O1 S2 Te1 Zn4 (space group No. 111) / PBEsol / energy of mixing from Zn4OS3 and Zn4OTe3 in the P-43m structure 46.29 meV/atom
Zn4OTe2S (space group P-42m) / LDA (remark: doubtful: it includes the strain energy of another functional's geometry) / energy of mixing from Zn4OS3 and Zn4OTe3 in the P-43m structure 43.96 meV/atom